Ta2Ru4SnGe (P-3m1), (10-12) surface by r2SCAN → surface energy 1.6 J/m²
CsRu4GaAl2Ge(001) (#129) by r²SCAN+rVV10 → surface energy 0.1 J/m²
GdAgHg6Cd4Te4Se8(100) (#1) by r²SCAN+rVV10 → surface energy 0.3 J/m²
Hf2N2Te(10-11) (#164) by r²SCAN+rVV10 → surface energy 1.0 J/m²
LaReO4F2 (P21/c), (010) surface by r²SCAN+rVV10 → surface energy 0.5 J/m²
Cd(NH3)F2(02-21) (#160) by r2SCAN (remark: perhaps lowered by a distortion) → surface energy 0.3 J/m²
BiW2Se4Br3(2-1-12) (#149) by r2SCAN → surface energy 0.6 J/m²
PtBe12(100) (#139) by r2SCAN → surface energy 1.5 J/m²
mixed-valence perovskite CsAuI3(110) by r²SCAN+rVV10 → surface energy 0.2 J/m²
Rb4NaSnWO3F9(01-12) (#160) by r2SCAN → surface energy 0.4 J/m²
ScGa3O6(100) (#11), same orientation, cut at a different position by r2SCAN → surface energy 0.7 J/m²
NaSn2I3Br2(110) (#63) by r2SCAN → surface energy 0.0 J/m²